Calculated properties

* an O vacancy near the interface of SiO2 on relaxed Si0.25Ge0.75(001), 1.4 Å into the amorphous SiO2 from interface 1, total charge 0, reaction: Si-Si + H2 → Si-H + H-Si: HISS (remark: one path at one site in one model; the reactants have a lower arrangement; not checked against measurements) initial-state energy on the reaction path, measured from the bare neutral site and isolated H2 0.08 eV